Simulation summary

compound	space group	system	functional	remark	result
gas-phase dissociative ionization e⁻ + ZnCl2(thf) → ZnCl2⁺ + THF + 2 e⁻	-	thf: tetrahydrofuran	r²SCAN-D4//ωB97X-D3(BJ)	not checked against measurements	thermochemical threshold at 0 K 12.04 eV
C dangling bond (backed by three Si) near the interface of nitrided SiO2 on 4H-SiC(11-20)	-	0.8 Å into the 4H-SiC from interface 2	TASK	one site in one model; the same calculation in HSE06 failed its lab check	effective electron correlation energy, U_eff, of the defect in charge state 0 1.85 eV
gaseous tris(diethylamido)aluminium (Al(NEt2)3)	-	C atom (bonded to 3 H and C; one of 6 alike), isolated molecule	r²SCAN on r²SCAN+rVV10 geometries	-	net Bader charge of the carbon atom in the ground state -0.04 e; final-state Bader charge of C, including the core-hole charge -1.10 e; CLS_max − CLS_min for C 1s over like atoms (initial state) 0.12 eV
zinc-blende boron phosphide	No. 216	tungsten at the boron position (W_B), -1 charge state, excluding phonon scattering by free carriers	r²SCAN + T-matrix and Boltzmann transport	this method missed its lab check on dopants that give free carriers	defect density required to reduce the lattice thermal conductivity by 10% at room temperature 8.5e+17 cm^-3; defect density required to reduce the lattice thermal conductivity by 50% at room temperature 1.9e+19 cm^-3
N substituting for S in an isolated 2H-MoS₂ monolayer biaxially stretched by 4%	-	-	dielectric-dependent range-separated hybrid r²SCAN	-	q at E_F = E_VBM + E_g/2 0.00 e; highest stable charge state 1 e; q_min (stable charge states) -1 e
a-SiO₂ slab with 4.1 surface OH per nm²	-	reaction EtSH → SEt* + H* (by S-H scission, opening one of the surface's Si-O bonds; EtSH = ethanethiol), 1.45 nm² supercell	r²SCAN+rVV10	one patch of a glass that a learned potential made; the slab has a lower form	Bader partial charge on the reacting Si atom in the transition-state structure 3.26 e; Bader partial charge on the reacting O atom in the transition-state structure -1.56 e; Bader partial charge on the reacting S atom in the transition-state structure -0.59 e; Bader partial charge on the reacting H atom in the transition-state structure 0.51 e
bilayer of MoSSe (Se-Mo-S from the bottom) on MoSSe (S-Mo-Se from the bottom) with its upper layer shifted 5/12 of the cell's long diagonal from AbA AcA stacking	-	sites lettered from the bottom, anions in capitals, AbA BaB is at 1/3	r²SCAN+rVV10	not checked against measurements	total energy referenced to the AbA BaB-stacked structure 10.35 meV per unit cell; spacing of the atomic planes bounding the van der Waals gap 3.352 Å
HCOOH adsorbed on the clean W(110) surface	-	molecularly adsorbed at 0.88 per nm²	r²SCAN+rVV10	this method missed its lab check	E_ads (negative for stable adsorption) -2.10 eV
low-density a-InGaZnO₄ (ρ = 4.75 g/cm³)	-	Ga atom (bonded to 4 O at 1.82 to 2.02 Å), quenched structure 2, no defects	LAK on r²SCAN geometries	such values missed their lab check; a learned potential made the glass	⁷¹Ga QCC (C_Q) 28.0 MHz
Cu_Si substitutional defect at the coincidence-site interface of tetragonal-phase MoSi₂(110) and Ti-terminated TiN(111)	-	one impurity atom per 0.71 nm², near-coincidence match of 4:9 surface cells, in-plane rotation 0.1°, misfit accommodated by straining TiN 0.9% and 0.6%	r2SCAN	not checked against measurements; an idealized interface, with no sites tried inside the TiN; the conductor would break within itself first	E_FS^seg, bulk MoSi₂ substitutional site to MoSi₂ fracture surface (negative if bound) -1.27 eV
the aqueous cleavage of the Si-Ge bond of Si(GeH3)(OH)2-GeH3 (a cluster model of SiGe) by F⁻	-	3 further explicit waters, etchant at 1 mol/L, associative path	ωB97M-V/SMD//B3LYP-D4	this method missed its lab check	E_el(product complex) − E_el(separated reactants) -132.1 kJ/mol
amorphous InZnO_x (In/Zn = 1/3)	-	O atom (bonded to 2 In and 2 Zn; 3.20 Å from the defect) at an O vacancy (charge 0; the missing O was bonded to 1 In and 3 Zn; nearest metals Zn at 1.7 Å, In at 1.9 Å, Zn at 2.1 Å, Zn at 2.4 Å and Zn at 3.2 Å)	r2SCAN	such values missed their lab check; a learned potential made the glass; it may ionize in a larger cell	¹⁷O QCC (C_Q) 1.48 MHz; asymmetry parameter η of the electric field gradient tensor 0.55
interstitial S at the asymmetric 52.2° grain boundary (3 -4 0)/(2 -11 10) (Σ75) in fcc Cu	-	site ranked 45 of 62 from the most stable by a learned potential, 1.04 solute atoms per nm²	PBEsol + Landauer transport	the same calculation in r2SCAN missed its lab check on pure metals' clean boundaries; the solute changed the boundary's structure	solute contribution to the specific grain boundary resistance 0.106 fΩ m²; AR 0.301 fΩ m²; average probability of electron reflection 26.1 %; areal Landauer conductance 0.8644 ×10¹⁵ S/m²
bare Ru(0001) surface	-	recoil ejection of Ru from the surface, topmost Ru, 9-fold coordinated to Ru atoms of the surface, recoiling along the outward normal with an initial 8.643 eV, lateral cell area 0.76 nm², 0 K, single MD trajectory	r²SCAN molecular dynamics	-	change in potential energy ΔU at t = 137.6 fs 7.47 eV; change in potential energy ΔU at t = 173.6 fs 7.80 eV; change in potential energy ΔU at t = 215.6 fs 7.98 eV
the gas-phase oxidative addition Co(CH2CHCH2)(CO)2 + H2 → CoH2(CH2CHCH2)(CO)2	-	-	ωB97M-V//ωB97X-D3(BJ)	-	Eckart tunnelling factor κ at 100 °C for the highest TS 1; Eckart tunnelling factor κ at 200 °C for the highest TS 1; Eckart tunnelling factor κ at 300 °C for the highest TS 1; Eckart tunnelling factor κ at 400 °C for the highest TS 1
wurtzite zinc oxide	No. 186	aluminum at the zinc position (Al_Zn), q = +1, w/o free-carrier scattering, directional avg.	HSE06 (partly with r²SCAN force constants) + T-matrix and Boltzmann transport	the same calculation in r2SCAN missed its lab check on dopants that give free carriers; the defect's scattering is probably a little low	lattice thermal conductivity at room temperature for a defect concentration of 1 × 10¹⁷ cm⁻³ 54.1 W m-1 K-1; κ_lat(300 K) at a defect concentration of 1×10¹⁸ cm⁻³ 54.0 W m-1 K-1; κ_ph (T = 300 K, n_def = 1 × 10¹⁹ cm⁻³) 53.0 W m-1 K-1; lattice thermal conductivity at room temperature for a defect concentration of 1 × 10²⁰ cm⁻³ 45.5 W m-1 K-1; phonon heat conductivity for 1 × 10²¹ defects per cubic centimeter at room temperature 24.1 W m-1 K-1